Simulation summary

Randomly placed Si atoms on Hf sites in HfSi [Pnma] (6.2 per 100 lattice sites, or 12% of the Hf sites) was studied in PBEsol (remark: many defects may have changed form on relaxing; not fully relaxed), where its typical Hf–Hf nearest-neighbor distance equals 3.30 Å, its typical distance d(Hf–Si) to the closest Si atom equals 2.67 Å and its typical Si–Si nearest-neighbor distance equals 2.42 Å.